orthorhombic BeGaVO4 (space group No. 62) by r2SCAN -> shear modulus 116 GPa, Young's modulus E 295 GPa
Ba8ZrTi7O24 (space group I4mm) by r2SCAN -> volume 13.2 Å³/atom
MgSc6C2O6 (space group Cmcm) by HSE06 -> calculated bandgap energy 0.75 eV
cubic LaPd3O4 (space group No. 223) by r2SCAN -> formation enthalpy -1.54 eV atom⁻¹